DFT results

At the HISS level, a Si dangling bond (backed by three Si, a centre of the Pb family) near the interface of SiO2 on Si(001) (0.9 Å into the Si from interface 1, total charge -1, reaction: Si-H + H in a bond of the channel → bare Si + H2) (remark: one path at one site in one model; the bonds that change differ from those named; the reactants have a lower arrangement; the same calculation in HSE06 missed its lab check) shows an energy of the initial state relative to the neutral dangling bond alone, H2 in the gas and an electron at the conduction edge of Si of 0.03 eV.